| compound | space group | case | functional | remark | result |
|---|---|---|---|---|---|
| HfTaV2C4 | Cmmm | - | r2SCAN+SOC | - | DOS near EF (about ±0.2 eV) 0.488 states/eV per atom |
| Ba2PdAuP2 | P-6m2 | - | MS-PBEl | doubtful: the average over energy may be far from the value at the Fermi level itself, and can even change the other way | DOS near EF (about ±0.2 eV) 0.190 states/eV per atom |
| ordered MoS1.5Te0.5 | P3m1 | - | BEEF-vdW | - | DOS near EF (about ±0.2 eV) 0.334 states/eV per atom |
| CsIn5Bi2 | P3m1 | on the lattice of CsNa5Bi2 | r2SCAN+SOC | - | DOS near EF (about ±0.2 eV) 0.603 states/eV per atom |
| Ta6MoRh | Cmmm | - | HSE06 | - | DOS near EF (about ±0.2 eV) 0.573 states/eV per atom; G_VRH 63.50 GPa; E_VRH 174.2 GPa; Poisson's ratio (Voigt–Reuss–Hill average) 0.372; longitudinal acoustic velocity (polycrystalline average) 4.450 km/s; aggregate shear-wave velocity VS 2.009 km/s |
| Ti4Mo | I4/m | - | WC | - | DOS near EF (about ±0.2 eV) 1.585 states/eV per atom |
| PdGa | Pm-3m | - | HSEsol | - | DOS near EF (about ±0.2 eV) 0.300 states/eV per atom; mean carrier speed at the Fermi energy 10.29 10⁵ m/s |
| YPd2Ga | P6_3/mmc | under 9 GPa pressure | MN12-SX | - | DOS near EF (about ±0.2 eV) 0.417 states/eV per atom |
| VSn | I4/mmm | - | r2SCAN | - | DOS near EF (about ±0.2 eV) 0.726 states/eV per atom; mean carrier speed at the Fermi energy 3.158 10⁵ m/s; direction-averaged ωp 3.441 eV; basal-plane Drude plasma energy ħω_p 4.069 eV; free-carrier plasma energy in the c direction 1.553 eV; mean ρ0 × λ over crystal directions 15.07 10⁻¹⁶ Ω m² |
| MgZrSb | P4/nmm | - | rSCAN | - | DOS near EF (about ±0.2 eV) 0.288 states/eV per atom |
| RbIr2As2 | I4/mmm | - | r2SCAN | - | DOS near EF (about ±0.2 eV) 0.257 states/eV per atom |
| ScRh2NiB | P4/mmm | +1.5% biaxial strain in the (110) plane | r2SCAN | - | DOS near EF (about ±0.2 eV) 0.059 states/eV per atom; strain-induced change in total energy 6.173 meV/atom; half-trace of the in-plane stress tensor (compression negative) 5.004 GPa |
| L12 Pt3Ag | - | -0.8% uniaxial strain parallel to [001] | rVV10 | doubtful | DOS near EF (about ±0.2 eV) 1.000 states/eV per atom |
| ordered ReS0.5Se0.5Te | P3m1 | - | rVV10 | - | DOS near EF (about ±0.2 eV) 0.932 states/eV per atom; G_VRH 11.17 GPa; E_VRH 30.67 GPa; second-order elastic constant C11 60.11 GPa; second-order elastic constant C12 47.51 GPa; second-order elastic constant C13 25.02 GPa |
| Zr2VGa3 | R-3m | - | WC | - | DOS near EF (about ±0.2 eV) 0.863 states/eV per atom; electron spin polarization in an energy window around EF -4.30 %; maximum site-projected spin moment 0.374 μB |
| MgSc3O | Pm-3m | applied [110]–[001] shear of +1.5% | revTPSS | - | DOS near EF (about ±0.2 eV) 0.538 states/eV per atom; strain-induced change in total energy 0.955 meV/atom; shear component of the stress tensor 1.148 GPa |
| SrZn2InSi | I4mm | - | HSE06 | - | DOS near EF (about ±0.2 eV) 0.184 states/eV per atom |
| CaMgSn | P63mc | - | rMS-RPBEl | - | DOS near EF (about ±0.2 eV) 0.131 states/eV per atom |
| ordered Sr0.5Ca0.5Cd | Amm2 | in the SrCaAg2 lattice | SCAN | - | DOS near EF (about ±0.2 eV) 0.799 states/eV per atom; mean carrier speed at the Fermi energy 4.541 10⁵ m/s |
| Cu2HgGeSe2Te2 | Fmm2 | - | r2SCAN+SOC | - | DOS near EF (about ±0.2 eV) 0.058 states/eV per atom |
| NbAuLi | Cmme | in the NbAuAg lattice | PBEsol | - | DOS near EF (about ±0.2 eV) 0.454 states/eV per atom |
| MgY2Cu | P4mm | in the MgY2Ag lattice | LAK | - | DOS near EF (about ±0.2 eV) 1.189 states/eV per atom; mean carrier speed at the Fermi energy 2.866 10⁵ m/s; maximum site-projected spin moment 0.000 μB |
| Sn3Si6C | Imm2 | - | vdW-DF2 | - | DOS near EF (about ±0.2 eV) 0.143 states/eV per atom |
| TiNb3B4 | Pmm2 | - | r2SCAN+SOC | - | DOS near EF (about ±0.2 eV) 0.263 states/eV per atom |